Calculated properties

| Compound | Space group | Method | Result |
|---|---|---|---|
| NaHgCdF6 | Pc | r2SCAN | Hg 5d orbital occupancy per atom 9.5; VBM-referenced center of mass of the occupied Hg 5d partial DOS -4.68 eV; Cd 4d orbital occupancy per atom 9.9; VBM-referenced center of mass of the occupied Cd 4d partial DOS -4.82 eV; F 2p orbital occupancy per atom 5.7; VBM-referenced center of mass of the occupied F 2p partial DOS -1.91 eV |
| Cu4MnCl6F | F-43m | r²SCAN+U | F 2p orbital occupancy per atom 5.7; DOS-weighted average of E − EF over occupied F 2p states -6.00 eV |
| Sc5Sn3P | P63/mcm | r2SCAN | P 3p orbital occupancy per atom 3.9; DOS-weighted average of E − EF over occupied P 3p states -3.40 eV |
| Zr5Mn4Pt | P4/mmm | r2SCAN | Zr 4d orbital occupancy per atom 3.2; DOS-weighted average of E − EF over occupied Zr 4d states -2.03 eV; Mn 3d orbital occupancy per atom 5.6; DOS-weighted average of E − EF over occupied Mn 3d states -2.72 eV; Pt 5d orbital occupancy per atom 8.9; DOS-weighted average of E − EF over occupied Pt 5d states -4.09 eV |
| LiAcBiH | P3m1 | r2SCAN | Ac 6d orbital occupancy per atom 2.1; Ac 5f orbital occupancy per atom 0.4; VBM-referenced center of mass of the occupied Ac 5f partial DOS -1.86 eV; Bi 6s orbital occupancy per atom 1.5; VBM-referenced center of mass of the occupied Bi 6s partial DOS -9.79 eV; Bi 6p orbital occupancy per atom 4.0 |
| La2Mg15Al2 | R-3m | r2SCAN | La 5d orbital occupancy per atom 3.1; DOS-weighted average of E − EF over occupied La 5d states -1.41 eV; La 4f orbital occupancy per atom 0.1; DOS-weighted average of E − EF over occupied La 4f states -0.93 eV; Al 3p orbital occupancy per atom 3.2; DOS-weighted average of E − EF over occupied Al 3p states -2.54 eV |
| Ta2Pd8Ga | Immm | r2SCAN | Ta 5d orbital occupancy per atom 3.7; DOS-weighted average of E − EF over occupied Ta 5d states -3.25 eV; Pd 4d orbital occupancy per atom 9.2; DOS-weighted average of E − EF over occupied Pd 4d states -3.53 eV; Ga 4s orbital occupancy per atom 1.1; DOS-weighted average of E − EF over occupied Ga 4s states -7.39 eV |
| La3CoGa3 | C2/m | r2SCAN | La 5d orbital occupancy per atom 2.2; DOS-weighted average of E − EF over occupied La 5d states -1.68 eV; La 4f orbital occupancy per atom 0.1; DOS-weighted average of E − EF over occupied La 4f states -1.09 eV; Co 3d orbital occupancy per atom 7.7; DOS-weighted average of E − EF over occupied Co 3d states -2.09 eV |
| HfNbGe | I4/mmm | r2SCAN | Hf 5d orbital occupancy per atom 3.0; DOS-weighted average of E − EF over occupied Hf 5d states -2.07 eV; Nb 4d orbital occupancy per atom 4.3; DOS-weighted average of E − EF over occupied Nb 4d states -2.13 eV; Ge 4s orbital occupancy per atom 1.2; DOS-weighted average of E − EF over occupied Ge 4s states -9.30 eV |
| V6InGa | Pm-3 | r2SCAN | Ga 4s orbital occupancy per atom 1.2; DOS-weighted average of E − EF over occupied Ga 4s states -7.07 eV; Ga 4p orbital occupancy per atom 2.8; DOS-weighted average of E − EF over occupied Ga 4p states -2.71 eV |
| TlBaPaS4 | I4mm | r²SCAN+rVV10 | Pa 5f orbital occupancy per atom 1.7; VBM-referenced center of mass of the occupied Pa 5f partial DOS -1.31 eV; S 3p orbital occupancy per atom 4.6; VBM-referenced center of mass of the occupied S 3p partial DOS -1.66 eV |
| BiSb9 | Cm | r²SCAN+rVV10 | Sb 5p orbital occupancy per atom 3.2; DOS-weighted average of E − EF over occupied Sb 5p states -3.42 eV |
| K2NaLuF6 | Fm-3m | r2SCAN | F 2p orbital occupancy per atom 5.7; VBM-referenced center of mass of the occupied F 2p partial DOS -2.11 eV |
| CeFeSiN | P4/nmm | r2SCAN | Si 3p orbital occupancy per atom 2.6; DOS-weighted average of E − EF over occupied Si 3p states -3.83 eV; N 2p orbital occupancy per atom 4.0; DOS-weighted average of E − EF over occupied N 2p states -4.20 eV |
| SrTe2F10 | C2/c | r²SCAN+rVV10 | Te 5s orbital occupancy per atom 1.6; VBM-referenced center of mass of the occupied Te 5s partial DOS -7.34 eV; Te 5p orbital occupancy per atom 1.5; VBM-referenced center of mass of the occupied Te 5p partial DOS -4.58 eV; F 2p orbital occupancy per atom 5.6; VBM-referenced center of mass of the occupied F 2p partial DOS -3.07 eV |
| Ba2Pd2Ga | Fdd2 | r2SCAN | Ba 5p orbital occupancy per atom 6.0; DOS-weighted average of E − EF over occupied Ba 5p states -13.97 eV; Pd 4d orbital occupancy per atom 9.5; DOS-weighted average of E − EF over occupied Pd 4d states -2.88 eV; Ga 4s orbital occupancy per atom 1.5; DOS-weighted average of E − EF over occupied Ga 4s states -6.18 eV |